Mg3TeSe2 in No. 9, magnesium vacancy defect, 4a site (0.03, 0.41, 0.02), most favorable growth conditions for the defect / r2SCAN+rVV10 with HSE06 band edges / defect formation enthalpy with the Fermi energy at midgap: 2.12 eV